1. HfRhCuSn (space group F-43m): r2SCAN K0 168 GPa
2. Zn3TeO6 (space group C2/c): r2SCAN K0 137 GPa
3. Mg3Ni (space group P42/mnm): r2SCAN K0 55 GPa
4. NbSb2 (space group C2/m): r2SCAN K0 103 GPa
5. FeCoAlSi (space group Pmmm): r2SCAN K0 229 GPa
6. Ti4ZnGa11 (space group P4mm): r2SCAN K0 112 GPa
7. Ti2MnPt2CuAl2 (space group P-4m2): r2SCAN K0 160 GPa
8. Y3Cu4As4O2 (space group I4/mmm): r2SCAN K0 95 GPa
9. MgGa2TeSe3 (space group P1): r²SCAN+rVV10 K0 38 GPa
10. Ti2NiSb (space group P21/m): r2SCAN K0 129 GPa
11. Mg4Zr3 (space group I4/mmm): r2SCAN K0 60 GPa
12. TaNb2Sb (space group Ama2): r2SCAN K0 187 GPa
13. BaScIn (space group P4/nmm): r2SCAN K0 32 GPa
14. Eu2Pd2In (space group C2/c): r2SCAN K0 63 GPa
15. ScTaO4 (space group Pnc2): r2SCAN K0 186 GPa
16. Ga (space group Cmcm): r2SCAN K0 62 GPa; vs lab value: Ga (Cmce): bulk modulus = 58.8 GPa
17. MnGeSe3 (space group R-3): r²SCAN+rVV10 K0 37 GPa
18. Nb2RuAu (space group P4/mmm): r2SCAN K0 227 GPa
19. LaMgGa3 (space group Cmcm): r2SCAN K0 64 GPa
20. Ti2TaAl (space group P4/mmm): r2SCAN K0 121 GPa
21. RuAgZn2 (space group P4/mmm): r2SCAN K0 160 GPa
22. MnAs2 (space group Pnnm): r2SCAN K0 72 GPa
23. HfIrSn (space group P-62m): r2SCAN K0 180 GPa
24. KCu2NbS4 (space group Ama2): r2SCAN K0 24 GPa